First-principles data

TaCoRu [#74] by DFT (PBEsol) -> average distance d_avg from Ru to the 6 nearest atoms 2.456 Å
RuOs2P12 [#2] by DFT (r2SCAN) -> average distance d_avg from Ru to the 6 nearest atoms 2.378 Å
PbRuO3 [#11] by HSE06+D3 -> average distance d_avg from Ru to the 6 nearest atoms 2.006 Å